When (1,3-cyclohexadiene)(p-cymene)ruthenium adsorbed on a full inhibitor layer of acetic acid (bound by AcOH + OH* → C2H3O2* + H2O; 0.7 per nm²) on SiOCH model surface of methylated a-SiO2 (2.8 Si-CH3/nm², 1.4 OH/nm²) (1.45 nm² cell) is calculated with transition-state theory on HSE06-D3(BJ)//r²SCAN+rVV10 (remark: not checked against measurements; one patch of a glass that a learned potential made; the slab may have a lower form; with estimated vibrations), the activation energy of non-dissociative desorption at 250 °C (Arrhenius) is 0.77 eV, the base-10 logarithm of the rate constant for desorption of the intact molecule in s⁻¹ at 150 °C is 9.7, the base-10 logarithm of the rate constant for desorption of the intact molecule in s⁻¹ at 250 °C is 11.5 and the base-10 logarithm of the rate constant for desorption of the intact molecule in s⁻¹ at 350 °C is 12.7.
We ran transition-state theory on r²SCAN+rVV10 on HfCl4 adsorbed on a full inhibitor layer of 1,2-ethanedithiol (bound by ethanedithiol → C2H4* + 2 S* + H2; 2.0 per nm²) on clean W(110) surface (1.48 nm² cell) (remark: not checked against measurements; the inhibitors move aside, over an unknown barrier; with estimated vibrations) and found that its activation energy of non-dissociative desorption at 250 °C (Arrhenius) is 1.09 eV, its log10 of the frequency factor for molecular desorption in s⁻¹ at 250 °C is 18.3, its base-10 logarithm of the rate constant for desorption of the intact molecule in s⁻¹ at 150 °C is 5.3, its base-10 logarithm of the rate constant for desorption of the intact molecule in s⁻¹ at 250 °C is 7.8 and its base-10 logarithm of the rate constant for desorption of the intact molecule in s⁻¹ at 350 °C is 9.5.
We ran transition-state theory on optB88-vdW//r²SCAN+rVV10 on tetrakis(dimethylamido)hafnium adsorbed on a full inhibitor layer of acetylacetone (enol) (bound by Hacac + OH* → C5H7O2* + H2O; 3.3 per nm²), less one molecule per cell, on a-HfO2 with a surface OH coverage of 6.7 per nm² (1.19 nm² cell) (remark: not checked against measurements; one patch of a glass that a learned potential made; with estimated vibrations) and found that its activation energy of non-dissociative desorption at 250 °C (Arrhenius) is 0.88 eV, its base-10 logarithm of the rate constant for desorption of the intact molecule in s⁻¹ at 150 °C is 8.6, its base-10 logarithm of the rate constant for desorption of the intact molecule in s⁻¹ at 250 °C is 10.6 and its base-10 logarithm of the rate constant for desorption of the intact molecule in s⁻¹ at 350 °C is 12.0.
We ran transition-state theory on HSE06-D3(BJ)//r²SCAN+rVV10 on Mo(CO)6 adsorbed on a full inhibitor layer of 1,2,4-triazole (bound by triazole + NH2* → C2H2N3* + NH3; 3.4 per nm²), less one molecule per cell, on amorphous Si3N4 with 4.3 NH2 and 4.3 NH per nm² (1.16 nm² cell) (remark: not checked against measurements; one patch of a glass that a learned potential made; the slab has a lower form; with estimated vibrations) and found that its activation energy of non-dissociative desorption at 250 °C (Arrhenius) is 0.67 eV, its base-10 logarithm of the rate constant for desorption of the intact molecule in s⁻¹ at 150 °C is 8.5, its base-10 logarithm of the rate constant for desorption of the intact molecule in s⁻¹ at 250 °C is 10.0 and its base-10 logarithm of the rate constant for desorption of the intact molecule in s⁻¹ at 350 °C is 11.0.